First-principles data

According to PET-MAD-S 1.6 (machine-learned potential), RuPd3Si3Ge in Pm has a volume of 14.7 Å³/atom.

According to SevenNet-l3i5+D3(BJ) (machine-learned potential), KRbCdSiS4 in I222 has a volume of 24.6 Å³/atom.

According to PET-OMat-S (machine-learned potential), Sc6GeTe3S2 in C2 has a volume of 22.3 Å³/atom.

At the SevenNet-0 (machine-learned potential) level, ZrCoBC in P4/nmm shows a volume of 10.8 Å³/atom.

According to DFT-PBEsol, MgZn3S3Se in P3m1 has a volume of 20.8 Å³/atom.

At the PET-OMat-S (machine-learned potential) level, Mn2Co3Ge in P-3m1 shows a volume of 11.7 Å³/atom.

At the PET-OMat-S (machine-learned potential) level, BaSr3Ni2O8 in Amm2 shows a volume of 14.0 Å³/atom.

According to PET-OMat-S+D3(BJ) (machine-learned potential), WMoS2Te2 in Pm has a volume of 20.5 Å³/atom.

At the DFT-r2SCAN level, RhNi3Si2 in Pmc2_1 shows a volume of 11.5 Å³/atom.

According to EAM (force field), Cu8Al3 in C2/m has a volume of 12.3 Å³/atom.

According to OFR2, NbMoCr3C2 in Cm has a volume of 10.6 Å³/atom.

According to PET-OMAD-S+D3(BJ) (machine-learned potential), Mg3SeS2 in Pm has a volume of 23.0 Å³/atom.

At the MACE-MPA-0 (machine-learned potential) level, Nb2CoSi2 in C2/m shows a volume of 14.2 Å³/atom.

According to DFT-HSE06, Ga2SeSTe in Cc has a volume of 27.8 Å³/atom.

At the DFT-r2SCAN level, BaSr2Ag12 in Fmmm shows a volume of 23.9 Å³/atom.

At the r²SCAN+D3(BJ)-ATM+SOC level, Ta3W in P4/mmm shows a volume of 17.3 Å³/atom.

According to DFT-r2SCAN, KSrRhH6 in F-43m has a volume of 12.8 Å³/atom.

According to DFT-PBEsol, UFeAs2 in P4/nmm has a volume of 16.6 Å³/atom.

According to PET-MAD-S 1.6 (machine-learned potential), Y2RhSi2 in P4/mbm has a volume of 19.0 Å³/atom.

At the DFT-PBEsol level, Ga4TaNb3O16 in C2 shows a volume of 10.6 Å³/atom.

At the PBEsol+D3(BJ) level, Sr2GeAs2 in P21/c shows a volume of 25.7 Å³/atom.

At the DFT-PBEsol level, MgPt4Pd4 in I4/mmm shows a volume of 14.8 Å³/atom.

At the B3LYP level, Ca2SnSiO6 in C2/m shows a volume of 11.0 Å³/atom.

At the PET-OMAD-S (machine-learned potential) level, CaRuRhAs2 in I-4m2 (remark: doubtful: it relaxed to a cell whose proportions differ from the given one's by over 8%) shows a volume of 17.7 Å³/atom.